{"formula": "AlBeIr2", "sg": "Fm-3m", "xc": "DFT (r2SCAN)", "D_calc [g cm⁻³]": 14.30, "energy relative to the most stable decomposition products [meV/atom]": 23, "cohesion energy [eV atom⁻¹]": 6.24, "electronic DOS g(E_F) [per eV per atom]": 0.21}
{"formula": "CsSrBiO3", "sg": "P3", "xc": "DFT (r2SCAN)", "D_calc [g cm⁻³]": 5.83, "energy relative to the most stable decomposition products [meV/atom]": -10, "cohesion energy [eV atom⁻¹]": 4.20}
{"formula": "Mo2InLaO8", "sg": "P4/nnc", "xc": "DFT (r2SCAN)", "D_calc [g cm⁻³]": 4.94, "energy relative to the most stable decomposition products [meV/atom]": 78, "cohesion energy [eV atom⁻¹]": 5.76}
{"formula": "Hg2PdSr", "sg": "Cmcm", "xc": "DFT (r2SCAN)", "D_calc [g cm⁻³]": 10.30, "energy relative to the most stable decomposition products [meV/atom]": -30, "cohesion energy [eV atom⁻¹]": 2.27, "electronic DOS g(E_F) [per eV per atom]": 0.47}
{"formula": "Al2Ga3Sc3O12", "sg": "Ia-3d", "xc": "DFT (r2SCAN)", "D_calc [g cm⁻³]": 4.74, "energy relative to the most stable decomposition products [meV/atom]": 36, "cohesion energy [eV atom⁻¹]": 6.11}
{"formula": "Th2Zr3B10", "sg": "P6/mmm", "xc": "DFT (r2SCAN)", "D_calc [g cm⁻³]": 8.12, "energy relative to the most stable decomposition products [meV/atom]": 31, "cohesion energy [eV atom⁻¹]": 6.86, "electronic DOS g(E_F) [per eV per atom]": 0.11}
{"formula": "MoNa3O4Cl", "sg": "P-43m", "xc": "DFT (r2SCAN)", "D_calc [g cm⁻³]": 2.77, "energy relative to the most stable decomposition products [meV/atom]": 105, "cohesion energy [eV atom⁻¹]": 4.49}
{"formula": "ScCa2LiC4", "sg": "Immm", "xc": "DFT (r2SCAN)", "D_calc [g cm⁻³]": 2.67, "cohesion energy [eV atom⁻¹]": 5.21, "electronic DOS g(E_F) [per eV per atom]": 0.379}